TaNbW5Mo (space group R3m, No. 160), -0.8% biaxial strain in the (0001) plane by r2SCAN → (0001) out-of-plane strain 0.794 %
HgPbO3 (space group R32, No. 155), +1% biaxial strain in the (0001) plane by r2SCAN → (0001) out-of-plane strain -1.181 %
InGaO3 (space group R-3, No. 148), +0.5% biaxial strain in the (0001) plane by r2SCAN → (0001) out-of-plane strain -0.436 %
WMoN2 (space group P3m1, No. 156), +1.5% biaxial strain in the (0001) plane by PBE → (0001) out-of-plane strain -0.941 %